First-principles data

optB88-vdW//rev-vdW-DF2 run on the reaction MoO(OH)F2* → MoO2F2* + H* on Mo(110) (remark: the same calculation in rev-vdW-DF2 missed its lab check) finished: barrier height from the adsorbed reactant to the transition state = 0.81 eV
rev-vdW-DF2 run on the reaction CH3C(CH)(O)O* → CH3C(O)O* + CH* on Ru(10-11) (remark: this method missed its lab check) finished: barrier height from the adsorbed reactant to the transition state = 0.24 eV